DFT results

optB88-vdW run on Ba2HgAsSb (P2_1/m), (010)-oriented surface, film thickness 7.1 Å (remark: doubtful: it includes the strain energy of another functional's geometry) finished: E_surf = 0.70 J/m2
DFT (LDA) run on ordered In0.2Al0.8P0.2As0.8 (Cm), (010)-oriented surface, film thickness 4.0 Å (remark: doubtful: it includes the strain energy of another functional's geometry) finished: E_surf = 0.73 J/m2
optB88-vdW run on Hf2CoSn (P2_1/m), (100)-oriented surface, film thickness 16.3 Å (remark: doubtful: it includes the strain energy of another functional's geometry) finished: E_surf = 1.43 J/m2
PET-OMAD-S+D3(BJ) (machine-learned potential) run on ordered In0.4Ga0.2Al0.4Sb (I-4m2), (100)-oriented surface, film thickness 8.9 Å finished: E_surf = 0.74 J/m2
DFT-PBEsol run on Ca3Pd4Bi2 (C2/m), (110)-oriented surface, film thickness 8.4 Å finished: E_surf = 0.90 J/m2
HISS+SOC run on YGeS (P4/nmm), (101)-oriented surface, film thickness 10.3 Å (remark: doubtful: it includes the strain energy of another functional's geometry) finished: E_surf = 0.86 J/m2
DFT-PBEsol run on Rb3HCl2 (P-3m1), (10-10)-oriented surface, film thickness 11.7 Å finished: E_surf = 0.29 J/m2
DFT-PBEsol run on Sc2Ge2Te5 (Cm), (010)-oriented surface, film thickness 11.7 Å finished: E_surf = 0.27 J/m2